DFT results

Calculations on C16H15NO (P1) with r²SCAN+SOC yield a r2SCAN gap with the coupling of 3.87 eV. With r²SCAN+SOC, we obtain for Sr4PdTi3O12 (P-1, no. 2) a r2SCAN gap with the coupling of 1.16 eV. With r²SCAN+SOC, we obtain for CaHfF6 (Cmme) a r2SCAN gap with the coupling of 7.90 eV. With r²SCAN+SOC, we obtain for C19H16FN3O (P-1) a r2SCAN gap with the coupling of 2.70 eV.